First-principles data

crystal  space group  case  functional  result
trigonal SrSn2Ge2  P-3m1, trigonal  (10-11)-oriented surface, 10.6 Å thin film  PET-MAD-S 1.6 (machine-learned potential)  γ_surf 0.44 J/m^2
orthorhombic Sc2TiRu3Si3  Amm2, orthorhombic  (010)-oriented surface, 17.4 Å thin film  DFT-PBEsol  density of states N(E) averaged over approximately E_F ± 0.2 eV 0.537 states/eV per atom